Computed values

DFT-LDA run on tetragonal tungsten rhenium oxide WReO6 (P4/mmm, #123), +2% uniaxial strain along [001] finished: density of states N(E) averaged over approximately E_F ± 0.2 eV = 0.171 states/eV per atom